| crystal | space group | system | theory | remark | surface energy σ [J/m2] | experimental value |
|---|---|---|---|---|---|---|
| magnesium tin oxide (MgSnO2) | P21/m, #11 | (010) surface, 3.5 Å film | AM05 | doubtful: it includes the strain energy of another functional's geometry | 0.78 | - |
| Ti2CN | R-3m, #166 | (11-20) surface, 7.5 Å film | DFT-r2SCAN | doubtful: it includes the strain energy of another functional's geometry | 3.41 | - |
| lithium osmium oxide (LiOsO3) | R-3c, #167 | (11-20) surface, 10.2 Å film | MACE-MPA-0 (machine-learned potential) | - | 1.26 | - |
| Mg2SSe | P3m1 | (11-20) surface, 12.5 Å film | DFT-PBE | - | 0.45 | - |
| intermetallic Ti2NbAl3 | P-3m1, #164 | (10-10) surface, 15.6 Å film | PET-MAD-S 1.6 (machine-learned potential) | - | 2.12 | - |
| HfZrCN | R3m, #160 | (11-20) surface, 9.8 Å film | SevenNet-l3i5 (machine-learned potential) | - | 2.64 | - |
| CrMo3C2N2 | P-6m2, #187 | (11-20) surface, 4.2 Å film | DFT-r2SCAN | doubtful: it includes the strain energy of another functional's geometry | 2.95 | - |
| mercury zinc telluride (Hg2ZnTe3) | Imm2, #44 | (010) surface, 13.8 Å film | DFT-PBE | - | 0.11 | - |
| α-WP2 | - | (100) surface, 3.7 Å film | RPBE | doubtful: it includes the strain energy of another functional's geometry | 1.33 | - |
| sinoite (Si2N2O) | - | (010) surface, 8.3 Å film | DFT-PBEsol | - | 2.18 | - |
| TaCr2 | P63/mmc | (10-10) surface, 4.2 Å film | DFT-PBEsol | doubtful | 3.61 | - |
| intermetallic MnFe6 | C2/m, #12 | (100) surface, 4.4 Å film | BLYP | doubtful: it includes the strain energy of another functional's geometry | 2.16 | - |
| intermetallic Al2Cu | P-3m1, #164 | (0001) surface, 18.7 Å film | optB88-vdW | doubtful: it includes the strain energy of another functional's geometry | 1.21 | - |
| zinc-blende AlAs | - | (110) surface, 6.1 Å film | SevenNet-0 (machine-learned potential) | - | 0.59 | - |
| tantalum titanium silicide (TaTiSi4) | F222, #22 | (110) surface, 6.2 Å film | DFT-PBEsol | - | 2.73 | - |
| Hf2CSi | Pmn21, #31 | (100) surface, 4.8 Å film | PET-MAD-S 1.6 (machine-learned potential) | - | 2.56 | - |
| In3GaN4 | R3m | (11-20) surface, 3.4 Å film | PET-MAD-S 1.6+D3(BJ) (machine-learned potential) | - | 1.36 | - |
| scandium indium oxide (ScInO3) | R3c, #161 | (11-20) surface, 10.8 Å film | MACE-MPA-0+D3(BJ) (machine-learned potential) | - | 1.66 | - |
| strontium iodide (SrI2) | Pnma, #62 | (100) surface, 18.9 Å film | PBE+D4 | - | 0.17 | - |
| cesium nickel oxide (Cs2NiO2) | I4/mmm, #139 | (110) surface, 12.3 Å film | MACE-MPA-0 (machine-learned potential) | - | 0.12 | - |
| LaSO | Cmce, #64 | (110) surface, 5.4 Å film | PBEsol+D3(BJ) | doubtful: it includes the strain energy of another functional's geometry | 1.38 | - |
| rock-salt TiC | Fm-3m | (001) surface, 12.9 Å film | DFT-PBE | - | 1.62 | TiC (Fm-3m): mean surface energy 1.19 J/m² (polycrystal) |
| intermetallic Co2PdNi2 | I4mm, #107 | (110) surface, 3.5 Å film | DFT-r2SCAN | doubtful: it includes the strain energy of another functional's geometry | 2.13 | - |
| ordered ZnS0.25Se0.25Te0.5 | P3m1, #156 | (11-20) surface, 10.2 Å film | SevenNet-l3i5 (machine-learned potential) | - | 0.16 | - |